First-principles data

* amorphous InGaZnO4 cooled from the melt at 270 K/ps, O atom (bonded to 3 Ga at 1.82 to 2.09 Å), defect-free, melt-quenched sample 3: HSE06 on r²SCAN geometries (remark: such values missed their lab check; a learned potential made the glass) nuclear quadrupole coupling constant C_Q of ¹⁷O 5.23 MHz